Simulation summary

AgPbTeF (space group P4/nmm), at 3 GPa
functional: r²SCAN
lowest optical phonon at the zone centre (negative if imaginary): 42.39 cm⁻¹
mean electronic relative permittivity: 10.07
long-wavelength refractive index (mean over directions): 3.173

ScPtCo2 (space group P4/mmm), at 10 GPa
functional: r²SCAN
lattice constant a: 3.661 Å
lattice constant c: 3.991 Å
density: 11.11 g/cm³
mean distance to the nearest neighbour: 2.589 Å
mean distance from the Co site to its 12 nearest neighbours: 2.668 Å

PdTl2Br6 (space group Fm-3m)
functional: rMS-RPBEl
formation energy: -0.51 eV per atom

MgZn3O2S2 (space group Pmm2)
functional: DFT-LDA
mean electronic relative permittivity: 7.086
long-wavelength refractive index (mean over directions): 2.662